First-principles data

Crystal  Space group  System  Theory  Theoretical band gap E_g [eV]
scheelite-type BaO4W  -  -2.25% biaxial strain in the (001) plane, other dimensions held  HSE06@PBE  6.49
Ru4TiW3  I4/mmm  -  r2SCAN+rVV10+SOC  0.00
F6NO2V  C2/m  -  DD-RSH-CAM  8.42
Co3Ir2Si5  P4/mmm  -  LDA+SOC  0.00
weberite-type CrF7Na2Ni  -  -1.5% biaxial strain in the (001) plane  PBE0  6.10
C7H8N4Te  P2_1  -  HSE06+D3  2.45
Se4SnTa2  Imm2  +1.2% biaxial strain in the (100) plane  r2SCAN  0.00
C10H7F2N3O  P-1  at 1 GPa  r2SCAN+rVV10  3.27
C2PbSeZr4  P-6m2  on the lattice of Zr4SnC2Se  LDA  0.00
Ga2LaRh2  P4/nmm  -  MS-B86bl  0.00
CuGaHg2S4  I-42m  -  r2SCAN  0.25
Ag3C6HgKN6  P312  -  GW (G0W0@HSE06)  5.19